When SiH2I2 adsorbed on Si-terminated NbSi2(10-12) precovered with 16.3 F per nm² (1.53 nm² cell) is calculated with RPBE//rev-vdW-DF2 (remark: the same calculation in rev-vdW-DF2 missed its lab check on clean surfaces; the surface itself rearranges; it may split as it lands; an adsorbate has partly split; an adsorbed state may be short-lived; the layer has a lower arrangement that the search missed; may include a further rebuilding of the surface; it binds differently on the clean surface), the adsorption energy difference from the bare surface (positive if weaker) is 0.53 eV. We ran DD-PBE0 on amorphous InGaZnO4 (quenching rate = 3 K/ps) with one O atom replaced by Cl (O site with Zn–O = 1.98 Å and In–O = 2.15, 2.17, 2.19 Å before defect formation) (remark: a learned potential made the glass; not checked against measurements; one site in one model) and found that its Fermi level, counted upwards from the conduction band minimum, at which the ion takes two electrons and parts into a neutral O vacancy and a distant ion (charge +1) is 0.17 eV. When W_i in monoclinic hafnium oxide (P21/c, monoclinic) (total magnetic moment 0 μB for q = 0 and 1 μB for q = -1) is calculated with HISS (remark: the spin is unsure; a lower electronic state was found; such values missed their lab check), the relaxation energy in charge state 0, from the equilibrium geometry of charge state -1 is 1.11 eV, the Huang–Rhys factor in charge state 0, starting from the geometry of charge state -1 is 37, the effective harmonic phonon energy of the q = 0 potential energy curve in the 0/-1 configuration coordinate diagram is 24 meV and the effective harmonic phonon energy of the q = -1 potential energy curve in the 0/-1 configuration coordinate diagram is 23 meV. When diffusion of the pair of substitutional P and a vacancy on Co sites in bulk fluorite CoSi2 is calculated with GGA-PBEsol (remark: not checked against measurements; a path might leave an antisite behind), the migration energy (Em) is 2.21 eV. When the band of the umbrella of CH3 bonded to Si (2 modes per cell) at the reacting site after the step SiMe2(NMe2)2 → SiMe2(NMe2)* + NMe2* on pristine (0001) facet of alpha-Al2O3 (cell area 1.4 nm²) is calculated with r2SCAN+rVV10 (remark: such values missed their lab check in r2SCAN+rVV10; other bonds also changed, which the equation doesn't show; the product may have lower forms), the lowest harmonic normal-mode frequency within the band is 1273 cm-1, the harmonic wavenumber of the highest mode in the band is 1298 cm-1, the harmonic frequency ω seen with the IR field perpendicular to the surface plane is 1291 cm-1 and the harmonic frequency for in-plane polarization is 1280 cm-1. When a Ga atom (neighbours O at 1.83, 1.86 and 1.87 Å; H at 1.63 Å; nearest metal Ga at 3.09 Å; 1.63 Å from the defect) at interstitial H (charge -1; as H on metal; nearest metals Ga at 1.6 Å, Ga at 1.8 Å, Ga at 3.3 Å, Ga at 3.3 Å and Ga at 3.4 Å) in a-Ga2O3 is calculated with r²SCAN (remark: such values missed their lab check; a learned potential made the glass; usually not the lowest form at this charge), the C_Q(⁷¹Ga) is 14.5 MHz and the EFG asymmetry parameter η is 0.42. We ran r2SCAN molecular dynamics on the recoil ejection of F from the surface of F-substituted monolayer MoS2 (1.4 F per nm² on S sites) (1.40 nm² slab at 0 K, F launched along the outward normal from 0.27 Å below the top atom, 3 bonds to substrate Mo) (remark: not checked against measurements; the fragment may still share charge with the slab where its flight was stopped) and found that its outward E_kin of F after escape (estimate for 5.063 eV recoil) is 0.19 eV. We ran r2SCAN on r2SCAN+rVV10 geometries on a free-standing (111) film of 6 cation layers cut from polar orthorhombic (Pca21) HfO2 (polar axis c, with 1 × (OH⁻ added on the positive face and H⁺ added on the negative face), doped with 1 Ti for Hf per 45 Å² cell, dopants in the outermost cation layer at the polarization's negative face) (remark: not checked against measurements; sensitive to the arrangement of H) and found that its dopant-induced shift in the vacuum-level step ΔE_vac (P+ surface minus P− surface) is -0.11 eV. When a Ga atom (bonded to 5 O; 3.28 Å from the defect) at an O vacancy with one H 2.9 Å away (charge -1; as H on metal; the missing O was bonded to 3 Ga; the metals nearest to the vacant site are Ga at 1.5 Å, Ga at 1.6 Å, Ga at 2.1 Å, Ga at 3.1 Å and Ga at 3.5 Å) in amorphous Ga-Zn-O with Ga:Zn = 5:1 is calculated with HSE06 on r2SCAN geometries (remark: such values missed their lab check; a learned potential made the glass; metals trap two of the electrons), the C_Q(⁷¹Ga) is 22.1 MHz. We ran PBEsol ΔSCF on r2SCAN+rVV10 geometries on a C atom (bonded to N and 3 C) of intact adsorbed tBuNH2 on clean Mo(110) (at a coverage of 0.89/nm²) (remark: not checked against measurements) and found that its core-level C 1s binding-energy shift (relative to C bonded to N and 3 C in gaseous tBuNH2, after adding the adsorbate-free surface's work function) is -0.22 eV. When Au_Cd in hawleyite (cadmium sulfide) is calculated with r²SCAN (remark: this charge state isn't settled), the gold Bader net charge at a total defect charge of +2 is 0.25 e and the gold Bader net charge at a total defect charge of -1 is 0.12 e. We ran ωB97M-V/C-PCM//B3LYP-D4 on Cd–Te bond oxidation in Cd(OH)(H2O)2-TeH (CdTe cluster model) by aqueous Br2 (explicit solvation by 3 extra waters, 1 molar etchant, oxidation in more than one elementary step) (remark: this method missed its lab check; a structure keeps a stray imaginary mode; includes the metal's uptake of water; the metal may hold too few waters) and found that its Gibbs free energy of the reactant complex relative to the separated reactants at 25 °C is -3.6 kJ/mol, its Gibbs energy of the first intermediate relative to the separated reactants, with the bond whole and no new group other than water on the metal, 25 °C is -78.5 kJ/mol, its relative Gibbs free energy of intermediate 2 vs. separated reactants, target bond still intact, no new ligand other than water on the metal after oxidant cleavage, at 25 °C is -130.2 kJ/mol, its Gibbs energy of the third intermediate relative to the separated reactants (with the bond whole and no new group other than water on the metal after the oxidant has split, 25 °C) is -158.9 kJ/mol and its G_rel of the product complex (25 °C, reference: infinitely separated reactants) is -205.0 kJ/mol. We ran HISS on H_i in 2H-tungsten diselenide (total magnetic moment 0 μB for q = +1 and 1 μB for q = 0) (remark: such values missed their lab check) and found that its emission linewidth at 0 K for hole capture by the 0 charge state is 0.17 eV. When AlHI2 adsorbed on Al/Cu-terminated θ-CuAl2(101) is calculated with r2SCAN+rVV10//rev-vdW-DF2 (remark: the same calculation in rev-vdW-DF2 missed its lab check on binding energies), the ΔG_ads (harmonic approximation, 200 °C, 10 Pa) is -0.73 eV, the ΔG_ads (harmonic approximation, 300 °C, 10 Pa) is -0.47 eV and the ΔG_ads (harmonic approximation, 400 °C, 10 Pa) is -0.22 eV. When RuO3 adsorbed on Al/Ru-terminated RuAl(110) is calculated with RPBE//rev-vdW-DF2 (remark: the same calculation in rev-vdW-DF2 missed its lab check on binding energies; some starts fell apart, so it may be short-lived), the ΔG_ads (harmonic approximation, 200 °C, 10 Pa) is -2.51 eV, the ΔG_ads (harmonic approximation, 300 °C, 10 Pa) is -2.23 eV and the ΔG_ads (harmonic approximation, 400 °C, 10 Pa) is -1.95 eV. When the band of the Si-O stretch of O bonded to Ge and Si (mixed with the bend of OH bonded to Ge; Ge-O stretch of O bonded to Ge and Si; 2 modes per cell) at the reacting site before the step Ge-O-H* + HfCl4 → Ge-O-HfCl3* + HCl (earlier: GeCl4 binds at O-H and loses Cl as HCl, then H2O replaces the grafted group's Cl with OH, releasing HCl (three times)) on SiO2(101) (α-cristobalite, 4.9 single silanols/nm²) (cell area 1.6 nm²) is calculated with GGA-PBEsol (remark: such values missed their lab check in r2SCAN+rVV10), the mean harmonic wavenumber weighted by IR intensity is 1118 cm-1. We ran PBE0-D3(BJ) on r2SCAN+rVV10 geometries on the reaction Mg-O + HF → Mg-F + H-O of one molecule with one Mg-O bond in amorphous MgAl2O4 (at one 2.01 Å bond picked for a low transition state, with the attacked Mg bonded to 5 O, and the leaving O to 2 Al and 1 Mg at angles of 98° and 151° to the bond) (remark: a learned potential made the glass) and found that its calculated Γ-point band gap of the cell before the molecule is introduced is 6.06 eV and its calculated Eg(Γ) of the cell in the reactant complex is 6.16 eV. When the Al_Ga-Mn_Ga associate in wurtzite gallium nitride (charge +1, spin 3/2, about C1 symmetry, nucleus: Ga with 4 N at 1.94 to 2.00 Å, 3.2 Å from the atom with the most spin) is calculated with r2SCAN on HSE06 geometries, the nuclear quadrupole coupling constant (NQCC) of gallium-69 is 15.8 MHz and the integrated spin magnetization in the atom's Voronoi volume is 0.011 electrons. When a Zn atom (bonded to 4 O; 3.19 Å from the defect) at an O vacancy holding two H (charge +2; as one H on metal and a hydroxyl; the missing O was bonded to 4 Zn; nearest metals Zn at 1.9 Å, Zn at 1.9 Å, Zn at 2.1 Å, Zn at 3.2 Å and Zn at 3.4 Å) in amorphous In-Zn-O with In:Zn = 1:3 is calculated with LAK on r2SCAN geometries (remark: such values missed their lab check; a learned potential made the glass), the ⁶⁷Zn quadrupole coupling C_Q (eQV_zz/h) is -25.3 MHz. When C on Ge's site next to Ga on Ge's site in diamond-cubic Ge (Fd-3m) (at the measured lattice, charge -1, atom: Ga with 1 C at 2.09 Å and 3 Ge at 2.49 Å, part of the defect) is calculated with PBEsol ΔSCF on r2SCAN geometries (remark: such values missed their lab check, which had only other elements; one k-point can split like atoms by about 0.3 eV), the ΔEB(Ga 2p) relative to Ga_Ge (q = -1) is 0.23 eV. When the aqueous conversion of [Ba(C6H5O2)(H2O)8]⁺ (capped square antiprismatic, singlet, ligand bound by 1 phenolic O, protonated at phenolic O) to [Ba(C6H5O2)(H2O)6]⁺ (pentagonal bipyramidal, singlet, ligand bound by 1 phenolic O, protonated at phenolic O) (balanced by liquid water; ligand, in any protonation state: catecholate) is calculated with r2SCAN-D4/SMD//B3LYP-D4 with no outer waters (remark: not checked against measurements), the standard Gibbs energy difference (products − reactants) at 25 °C is -0.1 kJ/mol. We ran ωB97M-V/C-PCM//B3LYP-D4 on the aqueous-phase water attack that cleaves the Si-C bond of a low-k carbon-doped oxide model (the Si(OH)3-CH3 cluster) (+2 explicit H2O, pure H2O, direct, no adduct) (remark: this method missed its lab check) and found that its Gibbs free energy of the reactant complex relative to the separated reactants at 25 °C is 9.5 kJ/mol, its ΔG‡ relative to separated reactants for Si-O bond formation, Si-C bond breaking and 3 H transfers, 25 °C is 222.8 kJ/mol and its G_rel of the product complex (25 °C, reference: infinitely separated reactants) is -74.8 kJ/mol. When the etch step (*C)2(*CH)CH + HCl(g) → (*C)2(*CH)CCl + H2(g) (HCl replacing H) on diamond(100)-(2×1), with one H on each dimer atom (1.01 nm² cell) is calculated with r2SCAN+rVV10 (remark: its k-points omit Γ, so the gap may be too wide), the vacuum-aligned lowest unoccupied level of the product slab, free of gaseous products is -0.68 eV. We ran RPBE at r2SCAN's lattice on the N_O-N_O associate in rhombohedral lanthanum aluminate (charge 0, C1 symmetry, local vibrational mode: the only one found about its light atoms) (remark: its lab check passed, but had no case like this) and found that its ν_harm is 810 cm-1. We ran r2SCAN ΔSCF on r2SCAN+rVV10 geometries on a Br atom (bonded to H, and to 2 W of the surface) of intact adsorbed HBr on clean W(110) (at a coverage of 0.88/nm²) (remark: its lab check passed, but had no case like this; at best metastable, as a reacted form is lower) and found that its Br 3d5/2 BE (vs. EF, one-point calibration to experiment) is 71.02 eV. When an F atom (bonded to Xe) of intact adsorbed XeF2 on OH-terminated m-ZrO2(-111) (4.5 bridging OH nm⁻²) (at a coverage of 0.75/nm²) is calculated with r2SCAN ΔSCF on r2SCAN+rVV10 geometries (remark: not checked against measurements; at best metastable, as a reacted form is lower; less sure, as electrons probably drifted into a level that the hole pulls down), the F 1s binding energy minus that of F bonded to Xe in gaseous XeF2 is -1.46 eV and the F 1s BE shift due to final-state effects, referenced to F bound to Xe in XeF2 vapor is -1.99 eV. When HCOOH* → HCOO* + H* on Rh(100) is calculated with harmonic transition-state theory on RPBE//rev-vdW-DF2, the lg(k_fwd/s⁻¹) at 200 °C is 9.8, the lg(k_fwd/s⁻¹) at 300 °C is 10.4, the lg(k_fwd/s⁻¹) at 400 °C is 10.8, the log10 of the reverse rate constant in s⁻¹ at 300 °C, per site at unit coverages is 5.6 and the common logarithm of the reaction probability per molecule striking the surface from the gas at 300 °C is -4.5. When the splitting of surface-bound HCHO into surface-bound CH2 and O on the iridium (111) surface already carrying 1.9 cyclopentadienyl ligands per square nanometer (surface cell area 1.61 nm²) is calculated with optB88-vdW//rev-vdW-DF2 (remark: the same calculation in rev-vdW-DF2 missed its lab check on clean surfaces' barriers; the layer has a lower arrangement that the search missed), the Ea from the adsorbed reactant is 1.00 eV. We ran r²SCAN on C replacing Si at the Ru(0001)/C54 TiSi2(001) coincidence interface (substituting for Si 1.0 Å from the interface plane, one solute atom per 0.79 nm², matched at 1:3 surface cells, rotated by 29.9°, Ru strained by 2% and 1.4%, with a the shortest axis and c the longest) (remark: not checked against measurements; an idealized interface, with no sites tried inside the Ru; the solute relaxes over 1 Å off that site) and found that its segregation energy from its most stable form, off the lattice sites beside an empty Si site, in bulk TiSi2 (negative if bound) is -0.54 eV. When a Ga atom (neighbours O at 1.82, 1.91 and 1.95 Å; H at 1.57 Å; nearest metal Zn at 2.97 Å; 1.57 Å from the defect) at an O vacancy with one H 2.7 Å away (charge -1; as H on metal; the missing O was bonded to 1 In, 1 Ga and 1 Zn; the metals nearest to the vacant site are Zn at 1.8 Å, In at 1.8 Å, In at 2.8 Å, In at 2.9 Å and Ga at 3.1 Å) in amorphous oxide with a metal composition of In:Ga:Zn = 4:2:3 is calculated with r²SCAN (remark: not checked against measurements; a learned potential made the glass; metals trap two of the electrons, and in HSE06 such forms are almost never as stable as charge +1; without the cell's charged background, about 0.2 eV higher per unit of positive charge; with the core hole its sign may differ), the initial-state Ga 1s core-level binding energy shift relative to the Ga average in the defect-free film is 0.27 eV and the initial-state Ga 1s core-level binding energy shift relative to the same atom in the defect-free structure is 0.23 eV. When an In atom (bonded to 5 O; 3.38 Å from the defect) at an O vacancy (charge +2; the missing O was bonded to 3 In; nearest metals In at 2.3 Å, In at 2.4 Å, In at 2.5 Å, Zn at 3.2 Å and In at 3.4 Å) in amorphous oxide with a metal composition of In:Ga:Zn = 2:1:2 is calculated with r²SCAN (remark: not checked against measurements; a learned potential made the glass; includes a lasting rearrangement of the glass; without the cell's charged background, about 0.2 eV higher per unit of positive charge; with the core hole its sign may differ), the initial-state In 1s core-level binding energy shift relative to the In average in the defect-free film is -0.17 eV and the initial-state In 1s core-level binding energy shift relative to the same atom in the defect-free structure is 0.07 eV. When Si_Hf defect near the interface between amorphous HfO2 and the amorphous SiO2 beneath it (z = 0.3 Å into a-HfO2 (z = 0 at interface 2), bonding neighbors: 7 O) is calculated with TASK (remark: one site in one model; a metastable level in HSE06; the glass itself may hold the carrier; involves a charge at which the stack's own anions bond to each other; not converged with the cell's size; the same calculation in HSE06 missed its lab check), the defect level (+2/+1) above EV of a-HfO2 is 0.52 eV.